Simulation summary

Task: estimate the r²SCAN+rVV10 result for the band of the torsion of OH bonded to Si (one mode per cell) at the reacting site after the step O-H* + HfI4 → O-HfI3* + HI on SiO2(101) (α-cristobalite, 4.9 single silanols/nm²) (simulation cell of 1.6 nm²) (remark: such values missed their lab check in r2SCAN+rVV10; the product may have lower forms).
Answer: band position (harmonic approximation) 461 cm^-1 and ω_harm (D in place of H) 329 cm^-1